First-principles data

compound; symmetry; method; result
BaMgPdGe₂; I-4m2; r²SCAN; "bare plasma frequency ωpl 4.35 eV; root-mean-square Fermi velocity 6.55 ×10⁵ m/s; resistivity–mean free path product (ρλ) 17.5 ×10⁻¹⁶ Ω m²; plasma frequency along the direction where it is lowest 4.25 eV; maximum plasma frequency 4.55 eV; ρλ product along the best axis 16.4 ×10⁻¹⁶ Ω m²"
Rh₄InSb₃; Pm; r²SCAN; "bare plasma frequency ωpl 3.40 eV; root-mean-square Fermi velocity 6.71 ×10⁵ m/s; resistivity–mean free path product (ρλ) 29.5 ×10⁻¹⁶ Ω m²; plasma frequency along the direction where it is lowest 2.46 eV; maximum plasma frequency 4.58 eV; ρλ product along the best axis 16.3 ×10⁻¹⁶ Ω m²"
Tb₂Al₃Si₂; C2/m; r²SCAN; "bare plasma frequency ωpl 4.25 eV; root-mean-square Fermi velocity 6.99 ×10⁵ m/s; resistivity–mean free path product (ρλ) 20.1 ×10⁻¹⁶ Ω m²; plasma frequency along the direction where it is lowest 3.82 eV; maximum plasma frequency 4.54 eV; ρλ product along the best axis 18.2 ×10⁻¹⁶ Ω m²"
Y₃ZrZn₂; P4/mmm; r²SCAN; "bare plasma frequency ωpl 2.66 eV; root-mean-square Fermi velocity 2.74 ×10⁵ m/s; resistivity–mean free path product (ρλ) 20.5 ×10⁻¹⁶ Ω m²; plasma frequency along the direction where it is lowest 2.41 eV; maximum plasma frequency 2.77 eV; ρλ product along the best axis 19.4 ×10⁻¹⁶ Ω m²"
Cu₆FeGeSe₈; F-43m; r²SCAN; "bare plasma frequency ωpl 2.37 eV; root-mean-square Fermi velocity 2.49 ×10⁵ m/s; resistivity–mean free path product (ρλ) 29.0 ×10⁻¹⁶ Ω m²; transport spin polarisation 88 %"
TiPt5Ga; P4/mmm; r²SCAN; "bare plasma frequency ωpl 4.08 eV; root-mean-square Fermi velocity 5.31 ×10⁵ m/s; resistivity–mean free path product (ρλ) 18.9 ×10⁻¹⁶ Ω m²; plasma frequency along the direction where it is lowest 3.02 eV; maximum plasma frequency 4.51 eV; ρλ product along the best axis 15.6 ×10⁻¹⁶ Ω m²"
Sr₂Au₂Sb; C2/m; r2SCAN+rVV10; "bare plasma frequency ωpl 2.29 eV; root-mean-square Fermi velocity 4.05 ×10⁵ m/s; resistivity–mean free path product (ρλ) 41.8 ×10⁻¹⁶ Ω m²; plasma frequency along the direction where it is lowest 1.24 eV; maximum plasma frequency 2.97 eV; ρλ product along the best axis 27.5 ×10⁻¹⁶ Ω m²"
La6Zn5Si; Cmmm; r²SCAN; "bare plasma frequency ωpl 2.54 eV; root-mean-square Fermi velocity 2.86 ×10⁵ m/s; resistivity–mean free path product (ρλ) 24.6 ×10⁻¹⁶ Ω m²; plasma frequency along the direction where it is lowest 2.23 eV; maximum plasma frequency 2.76 eV; ρλ product along the best axis 22.1 ×10⁻¹⁶ Ω m²"
Sr₃Pd₂Al₄; C2/m; r²SCAN; "bare plasma frequency ωpl 3.32 eV; root-mean-square Fermi velocity 4.39 ×10⁵ m/s; resistivity–mean free path product (ρλ) 21.5 ×10⁻¹⁶ Ω m²; plasma frequency along the direction where it is lowest 2.20 eV; maximum plasma frequency 4.51 eV; ρλ product along the best axis 12.3 ×10⁻¹⁶ Ω m²"
Ta4Zn3; P6/mmm; r²SCAN; "bare plasma frequency ωpl 4.07 eV; root-mean-square Fermi velocity 5.22 ×10⁵ m/s; resistivity–mean free path product (ρλ) 17.0 ×10⁻¹⁶ Ω m²; plasma frequency along the direction where it is lowest 3.44 eV; maximum plasma frequency 5.09 eV; ρλ product along the best axis 12.2 ×10⁻¹⁶ Ω m²"
WFe₄Zn; F-43m; r²SCAN; "bare plasma frequency ωpl 3.01 eV; root-mean-square Fermi velocity 2.86 ×10⁵ m/s; resistivity–mean free path product (ρλ) 17.2 ×10⁻¹⁶ Ω m²; transport spin polarisation 2 %"
Cu₃Zn₂Si; P6₃/mmc; r²SCAN; "bare plasma frequency ωpl 5.88 eV; root-mean-square Fermi velocity 8.82 ×10⁵ m/s; resistivity–mean free path product (ρλ) 13.2 ×10⁻¹⁶ Ω m²; plasma frequency along the direction where it is lowest 5.58 eV; maximum plasma frequency 6.43 eV; ρλ product along the best axis 10.5 ×10⁻¹⁶ Ω m²"
thiospinel CuTi2S4; Fd-3m; r²SCAN; "bare plasma frequency ωpl 2.32 eV; root-mean-square Fermi velocity 2.87 ×10⁵ m/s; resistivity–mean free path product (ρλ) 27.3 ×10⁻¹⁶ Ω m²; transport spin polarisation 48 %"
SrAu3Zn2; P6/mmm; r²SCAN; "bare plasma frequency ωpl 6.55 eV; root-mean-square Fermi velocity 10.3 ×10⁵ m/s; resistivity–mean free path product (ρλ) 12.5 ×10⁻¹⁶ Ω m²; plasma frequency along the direction where it is lowest 5.43 eV; maximum plasma frequency 8.34 eV; ρλ product along the best axis 8.25 ×10⁻¹⁶ Ω m²"
FePdO4; I41md; r2SCAN+U; "bare plasma frequency ωpl 1.29 eV; root-mean-square Fermi velocity 1.83 ×10⁵ m/s; resistivity–mean free path product (ρλ) 62.3 ×10⁻¹⁶ Ω m²; plasma frequency along the direction where it is lowest 0.95 eV; maximum plasma frequency 1.43 eV; ρλ product along the best axis 54.5 ×10⁻¹⁶ Ω m²"
EuZrSe₃; Pnma; r²SCAN; "bare plasma frequency ωpl 0.59 eV; root-mean-square Fermi velocity 0.95 ×10⁵ m/s; resistivity–mean free path product (ρλ) 254 ×10⁻¹⁶ Ω m²; plasma frequency along the direction where it is lowest 0.18 eV; maximum plasma frequency 0.84 eV; ρλ product along the best axis 142 ×10⁻¹⁶ Ω m²"
Hf₄Ru₃Pd; Pmmm; r²SCAN; "bare plasma frequency ωpl 4.62 eV; root-mean-square Fermi velocity 4.76 ×10⁵ m/s; resistivity–mean free path product (ρλ) 11.9 ×10⁻¹⁶ Ω m²; plasma frequency along the direction where it is lowest 4.41 eV; maximum plasma frequency 4.98 eV; ρλ product along the best axis 10.4 ×10⁻¹⁶ Ω m²"
V6Ga7; Cm; r²SCAN; "bare plasma frequency ωpl 1.18 eV; root-mean-square Fermi velocity 1.27 ×10⁵ m/s; resistivity–mean free path product (ρλ) 50.4 ×10⁻¹⁶ Ω m²; plasma frequency along the direction where it is lowest 0.94 eV; maximum plasma frequency 1.53 eV; ρλ product along the best axis 33.8 ×10⁻¹⁶ Ω m²"
ZnCr₂Te₄; Fd-3m; r2SCAN+rVV10; "bare plasma frequency ωpl 0.28 eV; root-mean-square Fermi velocity 2.24 ×10⁵ m/s; transport spin polarisation -48 %"
V5W4Pd; P4/mmm; r²SCAN; "bare plasma frequency ωpl 4.58 eV; root-mean-square Fermi velocity 3.91 ×10⁵ m/s; resistivity–mean free path product (ρλ) 10.8 ×10⁻¹⁶ Ω m²; plasma frequency along the direction where it is lowest 3.46 eV; maximum plasma frequency 5.04 eV; ρλ product along the best axis 8.80 ×10⁻¹⁶ Ω m²"
FeAu5; P-62m; r²SCAN; "bare plasma frequency ωpl 6.52 eV; root-mean-square Fermi velocity 8.51 ×10⁵ m/s; resistivity–mean free path product (ρλ) 11.6 ×10⁻¹⁶ Ω m²; plasma frequency along the direction where it is lowest 6.26 eV; maximum plasma frequency 7.02 eV; ρλ product along the best axis 9.70 ×10⁻¹⁶ Ω m²"
V₃W₃B₄; Amm2; r²SCAN; "bare plasma frequency ωpl 4.12 eV; root-mean-square Fermi velocity 3.72 ×10⁵ m/s; resistivity–mean free path product (ρλ) 12.2 ×10⁻¹⁶ Ω m²; plasma frequency along the direction where it is lowest 3.47 eV; maximum plasma frequency 4.42 eV; ρλ product along the best axis 11.2 ×10⁻¹⁶ Ω m²"
ZrNbCo; Fddd; r²SCAN; "bare plasma frequency ωpl 2.74 eV; root-mean-square Fermi velocity 2.26 ×10⁵ m/s; resistivity–mean free path product (ρλ) 15.8 ×10⁻¹⁶ Ω m²; plasma frequency along the direction where it is lowest 2.39 eV; maximum plasma frequency 3.00 eV; ρλ product along the best axis 13.2 ×10⁻¹⁶ Ω m²"
LaNbMnGe2; I-4m2; r²SCAN; "bare plasma frequency ωpl 2.13 eV; root-mean-square Fermi velocity 2.62 ×10⁵ m/s; resistivity–mean free path product (ρλ) 31.1 ×10⁻¹⁶ Ω m²; plasma frequency along the direction where it is lowest 2.02 eV; maximum plasma frequency 2.18 eV; ρλ product along the best axis 31.0 ×10⁻¹⁶ Ω m²"